DFT results

Compound & Space group & System & Functional & Remark & Surface energy [J/m²] \\
\hline
(110) Ta₂Co₂AlSb surface & #122 & film thickness 8.2 Å & SevenNet-l3i5 (machine-learned potential) & - & 1.64 \\
Pt5Cu4 & I4/mmm & (100) surface, 12.1 Å film & DFT (r2SCAN) & - & 1.82 \\
(100) BaSrSi surface & #62 & film thickness 16.8 Å & BLYP & - & 0.35 \\
TiNiSi & P-62m & (10-10) surface, 20.9 Å film & SevenNet-0 (machine-learned potential) & - & 2.33 \\
(112̄0) PdNiIn₂Bi surface & #156 & film thickness 8.9 Å & MACE-MPA-0 (machine-learned potential) & - & 0.58 \\
(0001) Au₂Ag₃ surface & #166 & film thickness 11.8 Å & EAM (force field) & - & 0.78 \\
(110) NiAsO₄ surface & #109 & film thickness 13.2 Å & hybrid DFT (HSE06) & doubtful: it includes the strain energy of another functional's geometry & 0.54 \\
(100) TaRuRhGa surface & #119 & film thickness 4.1 Å & HISS & doubtful: it includes the strain energy of another functional's geometry & 2.69 \\
9R Li & R-3m & (0001) surface, 5.0 Å film & DFT-PBEsol & - & 0.53 \\
(010) Ta₃NbV surface & #12 & film thickness 6.8 Å & hybrid DFT (HSE06) & doubtful: it includes the strain energy of another functional's geometry & 2.51 \\
InGa2As2Sb & Cm & (010) surface, 10.5 Å film & r2SCAN+D4 & - & 0.69 \\
(100) MnFe₃Co surface & #44 & film thickness 6.0 Å & PET-OMat-S (machine-learned potential) & - & 2.57 \\